crystal  space group  theory  remark  energy of mixing from NaScAg2As2 and NaScAg2P2 in the P-62m structure [meV/atom]
Na₃Sc₃Ag₆AsP₅  P3, trigonal  HSE06 hybrid DFT  doubtful: it includes the strain energy of another functional's geometry  3.456